At the AMSET without the carriers' screening of phonons (r²SCAN's bands fitted to HSE06's, with spin-orbit coupling) level, Ge2SeS [#26] (temperature: 900, bands: hse06, carriers: electrons, doping: 19) shows a μ_n at 900 K from AMSET of 17 cm²/(V s), an AMSET electron mobility along the second-best axis at 900 K of 16 cm²/(V s), a polar optical phonon (POP) fraction of intrinsic electron scattering at 900 K of 79 %, an intrinsic electron–polar-phonon scattering rate at 900 K of 165.0 per ps, an electron mobility at n = 10¹⁹ cm⁻³ and 900 K (AMSET) of 16 cm²/(V s) and an electrical conductivity σ calculated with AMSET for 10¹⁹ cm⁻³ electron doping at 900 K of 26 S/cm. According to r²SCAN+rVV10, SrMgH4 [#36] has a computed band gap of 3.12 eV. According to DFT (r2SCAN), a (001)-oriented MgZr2N3 surface [#139] has a workfunction of 2.30 eV. According to DFT (r2SCAN), SrAg2SiSe4 [#23] has a magnetic moment of 0.00 μB per atom. At the ensemble Monte Carlo (on r²SCAN's valleys corrected by HSE06) level, MgInAlS4 [#10] (bands: hse06, direction: fastest, kelvin: 300, field: 100, length: 50) shows an electron peak velocity v_peak of 1.65 10⁷ cm/s, a field strength at which the electron drift velocity rises to 90% of its maximum of 100 kV/cm, a relative decrease in electron velocity between the peak-velocity field and twice that field of 15 %, an electron v_d (100 kV/cm) of 1.47 10⁷ cm/s, an average energy per electron in an electric field of 100 kV/cm of 0.120 eV and an electron ⟨v⟩ over the first 50 nm travelled at F = 100 kV/cm of 1.39 10⁷ cm/s. According to DFT (r2SCAN), K7Pd6(Se2)3(BF4)Se6 [#160] has a formation enthalpy of -1.25 eV atom⁻¹. According to Boltzmann equation in r²SCAN, ZnGaAlO4 [#74] (temperature: 300) has an orientation-averaged phonon thermal conductivity at 300 K from r²SCAN Boltzmann transport calculations of 24.20 W/(m K), a smallest principal value of the lattice thermal conductivity tensor at 300 K calculated with the r²SCAN functional of 23.5 W/(m K), a ratio of maximum to minimum directional lattice thermal conductivity at 300 K from the Boltzmann transport equation with the r2SCAN functional of 1.07, a r2SCAN BTE mode-averaged phonon linewidth normalized by frequency at 300 K of 1.20 % and a relative coherence contribution to the lattice thermal conductivity at 300 K (BTE, r2SCAN) of 1.81 %. At the derived from AMSET without the carriers' screening of phonons (r²SCAN's bands fitted to HSE06's, with spin-orbit coupling), and from the phonons' Boltzmann equation (r²SCAN) level, InS [Pnnm] (temperature: 300) shows a maximum p-type thermoelectric figure of merit at 600 K (κ_L scaled from 300 K) of 0.12. According to DFT (r2SCAN), MgTaN2 [#166] has a bulk elastic modulus of 236 GPa. At the DFT (r2SCAN) level, NaAlO2 (sodium aluminate) [#194] shows a magnetic moment of 0.00 μB per atom. At the r²SCAN+rVV10 level, the (102) surface of Cs4Ba3Bi(CO3)4SeF3 [Pm] (remark: may be polar) shows a surface energy σ of 0.44 J/m². According to r²SCAN+rVV10, a (302)-oriented Ag2HgO2 surface [#14] has a surface energy σ of 0.71 J/m². At the r²SCAN, harmonic level, Ta3Ru2 [#65] shows a min. optical phonon freq. at Γ (DFT-r2SCAN, neg. if imag.) of 71 1/cm, a largest vibrational wavenumber at the Brillouin-zone centre (r2SCAN, LO shift omitted) of 219 1/cm, a DFT (r2SCAN) frequency of the lowest-lying period-doubling lattice mode (imaginary taken as negative) of -46 1/cm, a wavenumber of the largest imaginary mode at the r²SCAN level (written as negative, 0 if absent) of -62 1/cm and an ω_max (r2SCAN) of 225 1/cm. At the vdW-DF3-opt2 level, GaSiAsSe [#12] shows a formation enthalpy of -0.30 eV atom⁻¹. According to DFT (PBEsol), a (112)-oriented LiNiPtSb surface [#129] (no spin) has a workfunction of 4.23 eV. At the DFT (r2SCAN) level, MoCoGa [#216] shows a volume of 14.5 Å³ per atom.